Simulation summary

Co₉H in P3̄m1, trigonal by r2SCAN => D_calc 8.99 g/cm³, cohesive energy per atom 4.45 eV atom⁻¹, N(E_F) 0.62 per eV per atom
ScPt2Be in Amm2 by r2SCAN => D_calc 12.24 g/cm³, formation energy with respect to competing phases 181 meV/atom, cohesive energy per atom 5.71 eV atom⁻¹, N(E_F) 0.31 per eV per atom
GaTa₂C MAX phase in P6₃/mmc, hexagonal by r2SCAN => D_calc 12.99 g/cm³, formation energy with respect to competing phases -13 meV/atom, N(E_F) 0.37 per eV per atom; vs expt.: density = 13.01 g/cm³ (X-ray diffraction)
CdHgMg₂Ba in I4mm, tetragonal by r2SCAN => D_calc 5.75 g/cm³, cohesive energy per atom 1.72 eV atom⁻¹, N(E_F) 0.66 per eV per atom
LaCa₄C₂ in I4/mmm, tetragonal by r2SCAN => D_calc 2.43 g/cm³, cohesive energy per atom 4.05 eV atom⁻¹, N(E_F) 0.71 per eV per atom
ScAuSe₂ in R3̄m, rhombohedral by r2SCAN+rVV10 => D_calc 6.49 g/cm³, formation energy with respect to competing phases 106 meV/atom, cohesive energy per atom 4.51 eV atom⁻¹
GdBO₃ in P2₁/c, monoclinic by r2SCAN+rVV10 => D_calc 6.12 g/cm³, formation energy with respect to competing phases 33 meV/atom, cohesive energy per atom 7.16 eV atom⁻¹
Al₂BaTe₄ in P4/nbm, tetragonal by r2SCAN+rVV10 => D_calc 4.75 g/cm³, formation energy with respect to competing phases -69 meV/atom, cohesive energy per atom 3.88 eV atom⁻¹